First-principles data

Hf4InTe8 (R-3m), In_i^{0} defect, supercell size: 26 atoms / DFT-HSE06 / density of electronic states g(E) within roughly 0.4 eV on either side of the Fermi level: 0.343 states/eV per atom
PtSTe (Pm), Sb_Te defect (site 1 of 4), 1 in every 8 substituted / r2SCAN+D3(BJ) / density of electronic states g(E) within roughly 0.4 eV on either side of the Fermi level: 0.246 states/eV per atom
MgAuSe2O6 (P-1), neutral O interstitial, 30-atom cell / HISS (remark: doubtful: the average over energy may be far from the value at the Fermi level itself, and can even change the other way) / density of electronic states g(E) within roughly 0.4 eV on either side of the Fermi level: 0.091 states/eV per atom
Ti3IrPdIn3 (P-6), Mn_Ti defect, 1 in every 9 substituted / DFT-r2SCAN / density of electronic states g(E) within roughly 0.4 eV on either side of the Fermi level: 0.641 states/eV per atom / near-EF spin polarization: 5.45 % / total spin magnetic moment of the cell: 4.704 μB / largest single-site spin moment (m_max): 4.144 μB
CoNi7Si2Ge2 (Pm), Al_Si defect (next to 10 Ni), 1 in every 4 substituted / r2SCAN+rVV10 / density of electronic states g(E) within roughly 0.4 eV on either side of the Fermi level: 0.462 states/eV per atom
GeSiCSn (Pmc2_1) / TM / density of electronic states g(E) within roughly 0.4 eV on either side of the Fermi level: 0.077 states/eV per atom
Y6RuSb2 (P-62m), V_Y^{0} defect (12-fold site), supercell size: 27 atoms / DFT-HSE06 / density of electronic states g(E) within roughly 0.4 eV on either side of the Fermi level: 0.665 states/eV per atom
Pt3Cu4Pb (P-1) / DFT-r2SCAN / density of electronic states g(E) within roughly 0.4 eV on either side of the Fermi level: 0.325 states/eV per atom
Zr3CoGe2 (Pnma) / DFT-PBEsol / density of electronic states g(E) within roughly 0.4 eV on either side of the Fermi level: 0.729 states/eV per atom / GH: 68.91 GPa / VRH Young's modulus: 177.2 GPa / VRH Poisson's ratio: 0.286 / aggregate compressional wave velocity VP: 5.565 km s⁻¹ / polycrystalline transverse sound velocity: 3.049 km s⁻¹
L12 TaRh3, Mn_Rh defect, 1 in every 24 substituted / HSEsol / density of electronic states g(E) within roughly 0.4 eV on either side of the Fermi level: 0.362 states/eV per atom / near-EF spin polarization: 8.31 % / total spin magnetic moment of the cell: 3.145 μB / largest single-site spin moment (m_max): 4.052 μB
Ni6In2N (P4/mmm), V_Ni^{0} defect (13-fold site), supercell size: 36 atoms / DFT-r2SCAN / density of electronic states g(E) within roughly 0.4 eV on either side of the Fermi level: 0.725 states/eV per atom
SrNiGe2 (R-3m) / r2SCAN+rVV10 / density of electronic states g(E) within roughly 0.4 eV on either side of the Fermi level: 0.323 states/eV per atom